Simulation summary

Al3AsP3Sb2Tl3 in P31m, #157 by DFT (PBEsol) → formation energy referenced to the P3m1 phases of TlAlPAs and TlAlPSb -3.363 meV atom⁻¹